Relaxed structures from a DFT study of these cases:
- C on O's site with added H near the interface of amorphous HfO2 on amorphous InGa3Zn2O8
- C on O's site near the interface of amorphous HfO2 on amorphous InGa3Zn2O8

They can include metastable forms and reference structures, such as a clean host or a free molecule. Learned potentials proposed many of the starting structures, and made any amorphous part.

A periodic cell (CGa30HHf40In10O159Zn20, charge +3), relaxed in HSE06:
261
Lattice="11 0 0 0 11 0 0 0 25.96" pbc="T T T"
Ga 0.901 4.939 0.065
O 6.273 8.585 0.053
O 8.1 1.718 0.18
O 0.839 1.442 0.355
Ga 1.826 9.529 0.522
O 4.497 0.382 0.607
Zn 4.502 2.345 0.887
O 10.253 6.025 0.91
O 0.357 8.475 0.916
Zn 6.629 0.616 0.991
O 4.448 6.085 0.97
O 3.524 8.756 1.006
In 9.792 2.508 1.121
O 1.77 5.71 1.534
O 7.232 5.98 1.564
Zn 7.039 8.151 1.781
In 9.709 9.889 1.792
Zn 5.649 4.941 1.993
O 7.61 10.222 1.958
O 1.985 10.608 2.028
Ga 3.953 10.348 2.11
Ga 1.309 1.4 2.191
O 5.966 3.009 2.209
Ga 0.516 6.928 2.194
O 10.283 0.836 2.317
O 3.095 2.36 2.254
O 8.998 7.861 2.312
O 0.555 3.235 2.37
Ga 8.853 5.841 2.434
Zn 2.382 4.168 2.58
O 9.008 3.918 2.718
In 3.585 7.082 2.78
O 5.488 7.933 3.022
O 5.405 0.238 3.051
O 1.714 7.965 3.115
Zn 7.521 2.844 3.523
O 4.135 4.918 3.51
Zn 4.618 2.873 3.578
O 10.52 6.009 3.577
Ga 10.733 4.13 3.759
O 10.546 9.644 3.826
Ga 7.088 10.629 3.806
Ga 1.518 9.707 3.93
O 3.442 9.875 3.937
O 1.234 0.83 4.166
O 8.106 1.11 4.154
O 7.916 6.257 4.279
Ga 6.472 7.604 4.486
In 9.468 7.922 4.488
In 10.095 0.737 4.569
O 1.83 4.209 4.637
O 7.634 9.012 4.579
Ga 4.453 0.137 4.725
O 6.41 3.663 4.963
O 3.213 6.914 5.034
O 10.387 2.918 5.092
O 3.945 1.877 5.173
Ga 3.357 5.155 5.268
In 1.871 2.296 5.434
O 6.04 10.811 5.511
Ga 7.1 5.2 5.624
O 5.855 6.576 5.845
O 1.488 9.286 5.763
Ga 2.647 8.027 6.328
Zn 5.178 2.983 6.364
O 9.76 7.811 6.509
O 10.218 0.092 6.591
H 3.632 10.861 6.694
O 3.97 4.42 6.845
Ga 10.44 3.398 6.889
O 4.21 8.914 6.93
Zn 10.956 9.315 6.934
Ga 6.486 0.254 7.175
O 8.032 4.997 7.18
O 10.656 5.154 7.19
O 1.06 2.549 7.261
Zn 5.503 7.487 7.485
C 3.909 10.163 7.521
O 6.288 2.043 7.554
Ga 9.197 6.433 7.594
O 9.185 2.438 7.774
O 2.044 7.318 7.901
O 7.901 10.589 8.124
Ga 9.511 0.671 8.165
O 7.398 7.42 8.236
O 5.035 10.615 8.183
Zn 0.915 5.821 8.421
In 7.636 3.458 8.684
Ga 4.117 4.595 8.825
O 0.585 9.591 8.78
O 4.541 6.569 8.92
Ga 2.417 10.1 8.909
Zn 1.762 2.417 8.979
Ga 7.751 9.002 9.046
O 3.725 2.773 9.109
O 10.17 6.702 9.242
Zn 5.299 1.6 9.296
O 5.963 4.493 9.467
Ga 2.882 7.244 9.621
O 2.412 5.294 9.66
O 2.014 0.609 9.885
O 9.764 0.755 9.998
O 3.429 8.982 10.042
O 7.092 1.947 10.11
Ga 10.876 8.518 10.107
In 6.276 6.473 10.188
O 9.097 9.041 10.293
O 6.445 8.811 10.4
O 8.807 4.042 10.481
O 1.112 2.945 10.718
Ga 9.512 5.742 10.734
O 1.311 7.506 10.719
O 4.828 0.579 10.842
Ga 4.879 9.766 10.917
Zn 0.45 0.302 10.982
Ga 8.214 0.807 11.032
O 8.062 6.721 11.191
In 3.227 1.81 11.258
Ga 1.82 4.577 11.437
Zn 7.232 3.368 11.59
O 3.543 3.837 11.692
O 10.96 5.142 11.698
Ga 7.954 8.644 11.795
O 5.042 6.559 11.87
O 0.227 9.481 11.888
In 10.243 3.015 12.042
O 7.698 10.514 12.22
O 8.305 1.96 12.516
Ga 4.665 4.935 12.555
Ga 1.151 7.882 12.574
O 4.811 9.348 12.649
O 10.973 1.155 12.708
O 2.142 6.162 12.905
O 2.771 0.749 12.956
O 6.232 4.078 12.962
O 1.285 3.557 13.278
Zn 5.742 7.794 13.291
O 10.598 7.228 13.417
Zn 10.404 10.335 13.416
O 7.638 8.05 13.47
Zn 3.464 10.063 13.69
O 9.713 4.066 13.839
Hf 0.286 5.356 13.883
Hf 7.385 0.682 14.093
Hf 1.5 1.757 14.1
O 2.122 8.491 14.113
O 4.336 5.112 14.408
Zn 8.928 7.193 14.617
O 5.691 1.935 14.71
O 8.953 10.586 14.692
Hf 3.182 6.771 14.769
Hf 5.846 3.925 15.022
O 4.934 7.766 15.046
O 0.592 10.813 15.043
O 8.4 2.015 15.345
O 6.12 10.529 15.275
O 1.692 5.489 15.412
O 2.933 2.251 15.503
O 7.446 4.944 15.583
O 10.132 5.801 15.639
O 3.297 10.441 15.579
O 0.236 2.261 15.663
Hf 9.236 3.9 15.857
Hf 9.931 0.775 16.056
Hf 4.596 0.872 16.118
Hf 1.562 9.394 16.169
O 7.923 7.66 16.257
Hf 6.189 8.781 16.416
O 2.658 7.577 16.629
O 10.98 8.021 16.688
O 5.459 4.006 17.009
Hf 1.835 2.948 17.125
O 0.011 4.059 17.146
Hf 0.72 6.133 17.082
O 10.22 10.327 17.45
O 6.003 1.257 17.55
O 5.506 7.215 17.64
Hf 6.935 5.642 17.725
Hf 9.171 8.44 17.732
O 9.563 1.819 17.831
O 8.495 4.257 17.763
O 7.552 9.686 17.791
O 4.968 9.776 17.84
O 3.541 1.858 17.876
O 2.206 9.956 17.935
O 2.221 4.767 18.03
Hf 3.699 8.092 18.422
O 1.088 1.664 18.493
Hf 5.328 2.869 18.731
O 8.311 6.814 18.724
Hf 10.077 3.628 18.937
O 10.81 5.737 18.95
O 1.687 7.492 19.023
Hf 6.457 10.949 19.076
Hf 10.2 0.42 19.16
Hf 2.76 0.447 19.282
O 6.152 4.776 19.392
O 10.158 8.436 19.545
O 3.838 6.411 19.61
O 6.946 2.119 19.793
Hf 1.826 5.6 19.915
O 4.699 0.93 19.958
O 8.431 10.817 19.966
O 3.378 9.401 20.103
O 0.86 10.784 20.172
O 0.807 3.848 20.306
O 9.946 2.034 20.432
O 4.218 3.442 20.361
O 8.955 4.509 20.387
Hf 9.523 6.497 20.446
Hf 1.02 8.776 20.49
O 6.196 9.727 20.735
Hf 4.787 5.323 21.046
O 2.451 1.54 21.103
Hf 7.608 3.262 21.271
O 0.437 6.817 21.313
O 8.084 7.667 21.282
Hf 0.651 2.239 21.472
Hf 8.143 9.624 21.559
O 2.699 5.66 21.76
Hf 4.293 1.999 21.902
O 5.293 7.152 21.924
Hf 4.517 9.073 21.857
O 10.353 9.464 21.864
O 6.657 4.931 21.971
O 2.336 8.513 22.154
O 4.447 10.996 22.537
O 6.265 2.21 22.569
O 9.121 5.816 22.602
O 4.269 3.994 22.791
O 8.731 2.781 22.94
Hf 7.172 6.716 22.852
Hf 1.681 6.866 23.04
O 0.575 3.468 23.066
O 6.836 8.844 23.106
O 0.456 0.959 23.225
O 8.665 10.636 23.308
Hf 10.643 10.204 23.631
Hf 9.796 4.337 23.726
O 3.263 1.759 23.941
O 0.393 8.349 24.073
O 4.307 8.982 24.055
Hf 7.16 2.413 24.431
O 0.265 5.905 24.48
O 5.751 6.115 24.518
O 3.106 6.474 24.469
Hf 4.03 10.934 24.526
Hf 1.388 2.203 24.624
Hf 4.153 4.622 24.575
O 8.3 7.297 24.689
O 6.332 0.332 24.817
Hf 7.478 9.656 24.758
O 8.086 4.223 24.866
O 2.08 10.438 24.948
O 5.444 3.223 25.347
O 2.392 3.916 25.384
Hf 10.164 7.504 25.391
O 10.698 3.566 25.509
Hf 4.571 7.58 25.503
O 9.456 9.59 25.525
Zn 7.323 5.757 25.664

A periodic cell (CGa30HHf40In10O159Zn20, charge +2, net moment 1 μB), relaxed in HSE06:
261
Lattice="11 0 0 0 11 0 0 0 25.96" pbc="T T T"
O 6.317 8.404 0.02
O 8.162 1.559 0.082
Ga 0.865 4.906 0.136
O 0.797 1.341 0.295
Ga 1.803 9.426 0.509
O 4.191 0.188 0.582
Zn 4.403 2.126 0.703
O 4.487 5.843 0.759
O 10.29 5.954 0.949
O 3.47 8.584 0.947
O 0.328 8.384 0.959
In 9.804 2.408 1.071
Zn 6.846 0.891 1.399
O 7.685 10.107 1.355
O 1.813 5.662 1.596
O 7.169 5.803 1.672
Zn 6.958 8.046 1.848
In 9.707 9.779 1.775
Zn 5.614 4.679 2.045
O 1.912 10.461 2.039
Ga 1.299 1.269 2.131
Ga 4.035 10.125 2.137
O 3.096 2.169 2.185
O 5.982 2.685 2.226
O 10.28 0.742 2.286
O 0.615 3.137 2.306
Ga 0.505 6.869 2.26
O 8.905 7.794 2.343
Ga 8.842 5.735 2.498
In 3.482 6.859 2.524
Zn 2.476 3.992 2.558
O 9.04 3.772 2.652
O 5.575 0.094 2.829
O 5.234 7.99 2.917
O 1.722 7.926 3.132
Zn 4.621 1.839 3.402
O 4.134 4.896 3.359
Zn 7.561 2.839 3.564
O 10.589 5.876 3.552
Ga 10.788 4.041 3.684
O 10.453 9.559 3.883
Ga 1.514 9.67 3.856
O 3.472 10.005 3.944
O 8.094 0.982 3.998
O 1.193 0.759 4.137
Ga 6.879 10.653 4.069
O 8.175 6.068 4.298
In 10.087 0.674 4.509
In 9.15 7.928 4.496
O 7.233 8.925 4.526
O 1.879 4.09 4.588
Ga 5.603 7.94 4.692
O 3.211 6.798 4.908
O 10.375 2.869 5.045
O 6.535 3.622 4.985
Ga 3.423 5.045 5.133
O 3.894 1.655 5.221
In 1.882 2.205 5.41
Ga 7.172 5.222 5.533
Ga 4.101 10.626 5.546
O 5.931 0.082 5.608
O 5.845 6.466 5.736
O 1.651 9.353 5.74
O 4.562 8.745 6.129
Zn 5.163 2.934 6.163
Ga 2.763 7.978 6.174
O 9.73 7.879 6.476
O 10.197 0.08 6.558
Ga 10.446 3.407 6.819
O 3.979 4.387 6.774
Zn 0.023 9.317 6.808
O 1.037 2.521 7.237
O 8.03 5.08 7.18
O 10.676 5.162 7.173
Ga 6.476 0.454 7.279
Zn 5.588 7.417 7.382
H 3.652 1.108 7.511
Ga 9.235 6.468 7.541
O 6.212 2.212 7.612
C 3.742 0.028 7.692
O 9.165 2.468 7.716
O 2.126 7.405 7.787
Ga 9.534 0.709 8.129
O 4.957 10.678 8.12
O 7.873 10.676 8.121
O 7.404 7.479 8.198
Zn 0.969 5.897 8.317
In 7.668 3.57 8.654
Ga 4.115 4.674 8.715
O 0.578 9.64 8.7
O 4.563 6.664 8.835
Ga 2.336 10.254 8.877
Zn 1.695 2.517 8.979
Ga 7.751 9.059 8.996
O 3.654 2.898 9.141
O 10.223 6.78 9.192
Zn 5.33 1.953 9.428
O 5.932 4.556 9.429
Ga 2.904 7.354 9.534
O 2.429 5.416 9.601
O 3.457 9.109 9.848
O 1.915 0.708 9.931
O 9.756 0.819 9.966
Ga 10.88 8.574 10.05
O 7.134 2.082 10.131
In 6.271 6.537 10.148
O 9.103 9.117 10.236
O 6.436 8.908 10.345
O 8.83 4.137 10.448
O 4.766 0.683 10.738
O 1.101 3.088 10.717
Ga 9.537 5.828 10.69
O 1.367 7.636 10.674
Ga 4.862 9.872 10.835
Zn 0.383 0.336 11.009
Ga 8.227 0.901 11.026
O 8.073 6.808 11.11
In 3.157 1.903 11.261
Ga 1.834 4.734 11.4
Zn 7.332 3.494 11.641
O 3.513 3.926 11.71
O 10.968 5.263 11.688
Ga 7.95 8.739 11.736
O 5.051 6.624 11.832
O 0.185 9.525 11.87
In 10.301 3.093 12.066
O 7.675 10.602 12.191
O 8.357 2.034 12.515
Ga 4.679 5.005 12.537
Ga 1.159 7.955 12.547
O 4.751 9.404 12.551
O 10.991 1.206 12.72
O 2.131 6.229 12.865
O 2.801 0.833 12.97
O 6.226 4.129 12.963
O 1.24 3.608 13.308
Zn 5.735 7.898 13.253
O 10.611 7.324 13.422
O 7.635 8.117 13.392
Zn 10.422 10.378 13.445
Zn 3.49 10.132 13.693
O 9.684 4.163 13.813
Hf 0.273 5.439 13.883
Hf 7.392 0.745 14.106
Hf 1.509 1.812 14.126
O 2.139 8.56 14.077
O 4.326 5.195 14.387
Zn 8.944 7.336 14.589
O 5.703 1.996 14.709
O 8.954 10.65 14.694
Hf 3.184 6.857 14.758
Hf 5.801 3.99 15.04
O 4.931 7.865 15.005
O 0.589 10.849 15.051
O 8.411 2.08 15.345
O 6.13 10.585 15.285
O 1.676 5.591 15.394
O 2.947 2.34 15.505
O 7.392 5.013 15.591
O 10.106 5.88 15.626
O 3.315 10.509 15.579
O 0.263 2.275 15.697
Hf 9.191 3.997 15.839
Hf 9.923 0.83 16.093
Hf 4.59 0.957 16.122
O 7.952 7.832 16.188
Hf 1.564 9.442 16.182
Hf 6.175 8.833 16.448
O 2.681 7.646 16.618
O 10.988 8.081 16.693
O 5.428 3.969 17.02
Hf 1.811 2.99 17.141
O 10.978 4.111 17.114
Hf 0.695 6.183 17.091
O 10.165 10.368 17.474
O 5.949 1.218 17.598
O 5.492 7.184 17.581
O 8.464 4.272 17.733
Hf 9.147 8.486 17.744
Hf 6.88 5.622 17.789
O 9.522 1.832 17.861
O 3.503 1.888 17.883
O 4.96 9.714 17.926
O 7.515 9.706 17.872
O 2.164 10.048 17.919
O 2.194 4.816 18.022
Hf 3.69 8.081 18.44
O 1.052 1.735 18.511
O 8.26 6.847 18.699
Hf 5.283 2.851 18.779
Hf 10.058 3.651 18.926
O 10.771 5.773 18.932
O 1.669 7.514 19.004
Hf 10.098 0.419 19.22
Hf 6.418 10.947 19.186
Hf 2.69 0.499 19.305
O 6.12 4.755 19.421
O 10.149 8.457 19.546
O 3.837 6.439 19.649
O 6.912 2.106 19.796
Hf 1.788 5.623 19.924
O 4.637 0.948 19.976
O 3.287 9.418 20.095
O 8.376 10.818 20.081
O 0.793 10.801 20.177
O 0.754 3.886 20.305
O 8.887 4.539 20.309
O 9.893 2.072 20.43
O 4.198 3.462 20.411
Hf 9.472 6.531 20.448
Hf 0.985 8.787 20.5
O 6.153 9.775 20.898
O 2.382 1.604 21.112
Hf 4.744 5.347 21.145
Hf 7.573 3.303 21.258
O 0.413 6.824 21.284
O 8.073 7.73 21.322
Hf 0.575 2.278 21.501
O 2.666 5.645 21.752
Hf 8.105 9.678 21.774
Hf 4.407 9.074 21.851
O 10.268 9.507 21.934
Hf 4.224 2.028 21.958
O 6.629 4.95 21.981
O 5.296 7.207 21.969
O 2.287 8.492 22.154
O 6.219 2.195 22.524
O 9.121 5.776 22.507
O 4.282 10.996 22.516
O 8.694 2.822 22.898
O 4.229 4.003 22.863
Hf 7.213 6.731 22.918
O 0.488 3.506 23.08
Hf 1.631 6.831 23.061
O 0.436 0.973 23.224
O 7.092 8.786 23.411
O 8.648 10.8 23.48
Hf 10.658 10.194 23.719
Hf 9.695 4.375 23.789
O 3.194 1.75 23.997
O 0.339 8.257 24.011
O 4.31 8.953 24.017
Hf 7.116 2.297 24.384
O 3.089 6.445 24.427
O 0.285 5.841 24.503
O 5.761 6.048 24.458
Hf 3.901 10.875 24.518
Hf 1.312 2.244 24.616
Hf 4.14 4.61 24.695
O 8.417 6.823 24.739
O 6.14 0.39 24.798
O 8.02 4.071 24.927
O 1.932 10.269 24.876
Hf 7.475 9.902 25.078
O 5.425 3.144 25.376
Hf 10.161 7.418 25.391
Hf 4.622 7.531 25.416
O 10.677 3.535 25.519
O 2.36 3.888 25.461
O 9.533 9.47 25.46
Zn 7.221 5.597 25.754

A periodic cell (CGa30HHf40In10O159Zn20, charge +2, net moment 1 μB), relaxed in HSE06:
261
Lattice="11 0 0 0 11 0 0 0 25.96" pbc="T T T"
O 6.303 8.424 0.028
O 8.189 1.573 0.07
Ga 0.866 4.91 0.131
O 0.786 1.352 0.295
O 4.196 0.079 0.637
Ga 1.832 9.446 0.551
Zn 4.429 2.039 0.679
O 4.507 5.834 0.763
O 10.296 5.951 0.933
O 0.345 8.368 0.939
O 3.462 8.543 0.946
In 9.818 2.438 1.075
O 7.74 10.104 1.318
Zn 6.921 0.897 1.413
O 1.826 5.667 1.578
O 7.176 5.844 1.692
Zn 7.019 8.085 1.83
In 9.77 9.807 1.772
Zn 5.641 4.664 2.037
Ga 1.304 1.284 2.137
O 3.107 2.173 2.126
O 1.738 10.458 2.064
O 6.022 2.692 2.207
Ga 0.526 6.886 2.242
Ga 4.268 9.96 2.197
O 10.254 0.79 2.304
O 0.639 3.158 2.298
O 8.943 7.814 2.334
Zn 2.505 3.989 2.53
Ga 8.874 5.761 2.495
In 3.487 6.856 2.506
O 9.066 3.806 2.635
O 5.671 0.111 2.825
O 5.199 8.164 2.881
O 1.75 7.933 3.12
Zn 4.633 1.827 3.338
O 4.143 4.921 3.344
Zn 7.606 2.858 3.547
O 10.626 5.901 3.538
Ga 10.842 4.074 3.688
Ga 1.534 9.684 3.834
O 10.451 9.593 3.887
O 3.483 10.104 3.932
O 8.119 1.023 4.058
Ga 6.911 10.697 4.132
O 1.208 0.824 4.167
O 8.24 6.106 4.3
In 10.115 0.71 4.518
In 9.175 7.971 4.497
O 7.245 8.95 4.515
O 1.868 4.132 4.58
Ga 5.592 8.01 4.684
O 6.603 3.679 4.949
O 3.256 6.845 4.894
O 10.366 2.917 5.042
O 3.935 1.839 5.137
Ga 3.416 5.085 5.106
In 1.917 2.248 5.442
Ga 7.214 5.274 5.512
O 5.887 0.133 5.592
Ga 4.009 10.776 5.577
O 5.873 6.497 5.676
O 1.619 9.335 5.702
Zn 5.232 2.997 6.083
O 4.612 8.747 6.144
Ga 2.81 8.043 6.164
O 9.702 7.933 6.499
O 10.2 0.117 6.576
Ga 10.415 3.465 6.799
O 3.993 4.435 6.754
Zn 0.029 9.349 6.812
O 8.008 5.122 7.194
O 10.649 5.22 7.153
Ga 6.378 0.49 7.268
O 1.044 2.647 7.252
Zn 5.612 7.451 7.335
Ga 9.213 6.513 7.549
C 3.614 10.957 7.493
O 6.193 2.279 7.605
O 9.165 2.52 7.736
O 2.132 7.434 7.763
H 3.547 2.526 8.038
Ga 9.466 0.741 8.109
O 7.802 10.726 8.11
O 7.394 7.507 8.211
O 4.814 10.995 8.178
Zn 0.979 5.931 8.257
In 7.612 3.591 8.639
Ga 4.122 4.807 8.645
O 0.562 9.658 8.72
O 4.562 6.75 8.815
Ga 2.32 10.33 8.817
O 3.612 2.894 8.93
Zn 1.416 2.436 9.041
Ga 7.72 9.106 8.985
O 10.216 6.792 9.205
Zn 5.304 1.822 9.43
O 5.862 4.591 9.415
Ga 2.893 7.433 9.504
O 2.448 5.43 9.551
O 9.736 0.845 9.95
O 3.421 9.186 9.856
O 1.872 0.728 9.969
Ga 10.856 8.55 10.025
O 7.096 2.079 10.122
In 6.256 6.573 10.136
O 9.081 9.147 10.218
O 6.404 8.956 10.336
O 8.777 4.155 10.426
Ga 9.513 5.825 10.69
O 1.365 7.624 10.663
O 1.103 3.099 10.761
Ga 4.824 9.917 10.85
O 4.712 0.748 10.876
Zn 0.32 0.251 11.002
Ga 8.21 0.916 11.018
O 8.058 6.83 11.1
In 3.046 1.871 11.376
Ga 1.837 4.787 11.35
Zn 7.32 3.494 11.632
O 3.518 3.903 11.586
O 10.948 5.234 11.678
Ga 7.935 8.759 11.724
O 5.046 6.593 11.83
O 0.134 9.476 11.879
In 10.297 3.068 12.101
O 7.655 10.619 12.187
O 8.357 2.042 12.506
Ga 4.661 4.961 12.506
Ga 1.142 7.925 12.537
O 4.754 9.382 12.551
O 10.98 1.164 12.711
O 2.121 6.177 12.829
O 2.757 0.76 13.043
O 6.197 4.085 12.958
Zn 5.74 7.868 13.241
O 1.23 3.55 13.339
O 10.611 7.283 13.427
O 7.638 8.124 13.383
Zn 10.392 10.349 13.46
Zn 3.501 10.071 13.723
O 9.67 4.146 13.821
Hf 0.272 5.401 13.886
Hf 7.36 0.733 14.106
O 2.133 8.514 14.059
Hf 1.46 1.755 14.178
O 4.298 5.155 14.357
Zn 8.937 7.316 14.583
O 5.666 1.975 14.722
O 8.919 10.634 14.696
Hf 3.183 6.834 14.755
Hf 5.783 3.969 15.041
O 4.932 7.831 14.996
O 0.554 10.82 15.07
O 8.375 2.063 15.348
O 6.108 10.566 15.282
O 1.672 5.578 15.39
O 2.906 2.295 15.534
O 7.379 4.989 15.587
O 10.102 5.851 15.628
O 3.297 10.469 15.596
O 0.204 2.251 15.718
Hf 9.181 3.973 15.849
Hf 9.876 0.803 16.112
Hf 4.57 0.925 16.142
O 7.947 7.813 16.185
Hf 1.549 9.418 16.203
Hf 6.169 8.815 16.449
O 2.68 7.632 16.615
O 10.976 8.056 16.7
O 5.409 3.958 17.02
O 10.971 4.091 17.126
Hf 0.685 6.159 17.095
Hf 1.795 2.968 17.168
O 10.148 10.347 17.489
O 5.94 1.206 17.6
O 5.485 7.173 17.581
O 8.455 4.258 17.736
Hf 6.871 5.606 17.79
Hf 9.135 8.465 17.752
O 9.498 1.813 17.875
O 3.492 1.87 17.904
O 4.943 9.708 17.911
O 7.502 9.687 17.869
O 2.137 10.036 17.933
O 2.189 4.8 18.023
Hf 3.685 8.066 18.445
O 1.034 1.712 18.529
O 8.248 6.831 18.703
Hf 5.277 2.838 18.786
Hf 10.046 3.637 18.939
O 10.762 5.759 18.935
O 1.666 7.5 19.004
Hf 10.1 0.405 19.233
Hf 6.416 10.937 19.192
Hf 2.692 0.478 19.327
O 6.113 4.742 19.419
O 10.144 8.438 19.548
O 3.834 6.424 19.651
O 6.91 2.093 19.796
Hf 1.784 5.611 19.929
O 4.64 0.93 19.986
O 3.29 9.411 20.092
O 8.371 10.804 20.079
O 0.793 10.789 20.198
O 0.752 3.87 20.298
O 8.881 4.528 20.318
O 9.887 2.059 20.441
O 4.206 3.443 20.425
Hf 9.467 6.52 20.458
Hf 0.978 8.771 20.505
O 6.148 9.762 20.895
O 2.388 1.594 21.122
Hf 4.741 5.333 21.155
Hf 7.567 3.288 21.267
O 0.413 6.807 21.285
O 8.066 7.719 21.322
Hf 0.576 2.264 21.505
O 2.665 5.624 21.752
Hf 8.104 9.667 21.777
Hf 4.407 9.064 21.858
O 10.263 9.495 21.929
Hf 4.229 2.013 21.98
O 6.628 4.939 21.984
O 5.292 7.195 21.974
O 2.292 8.475 22.145
O 6.224 2.179 22.528
O 9.12 5.777 22.514
O 4.279 10.982 22.535
O 8.694 2.818 22.903
O 4.231 3.988 22.875
Hf 7.212 6.724 22.928
O 0.489 3.497 23.072
Hf 1.638 6.817 23.065
O 0.45 0.965 23.223
O 7.085 8.783 23.409
O 8.65 10.794 23.472
Hf 10.666 10.187 23.716
Hf 9.699 4.369 23.787
O 3.212 1.733 24.036
O 0.349 8.252 23.991
O 4.306 8.936 24.015
Hf 7.122 2.299 24.395
O 3.098 6.429 24.424
O 0.287 5.839 24.49
O 5.771 6.038 24.466
Hf 3.905 10.849 24.547
Hf 1.317 2.24 24.621
Hf 4.146 4.593 24.71
O 8.413 6.847 24.747
O 6.146 0.389 24.821
O 8.017 4.086 24.923
O 1.941 10.263 24.896
Hf 7.49 9.902 25.077
O 5.429 3.122 25.383
O 2.357 3.892 25.448
Hf 10.174 7.422 25.383
Hf 4.625 7.518 25.412
O 9.559 9.476 25.442
O 10.681 3.541 25.507
Zn 7.239 5.612 25.772
